Within DFT-r2SCAN, an O atom (bonded to 2 In, 1 Ga and 1 Zn; 2.53 Å from the defect) at an O vacancy holding one H (charge -1; as H on metal; the missing O was bonded to 2 Ga and 1 Zn; nearest metals Ga at 1.6 Å, Zn at 1.7 Å, Ga at 2.1 Å, Ga at 3.1 Å and Zn at 3.5 Å) in a-InGaZnO₄ (cooling rate 3 K/ps) (remark: such values missed their lab check; a learned potential made the glass; it may ionize in a larger cell; metals trap two of the electrons, and in HSE06 such forms are almost never as stable as charge +1; the sign means little, as η is near 1) is found to have a C_Q(¹⁷O) of -1.55 MHz and an asymmetry parameter of the nuclear quadrupole interaction of 0.99.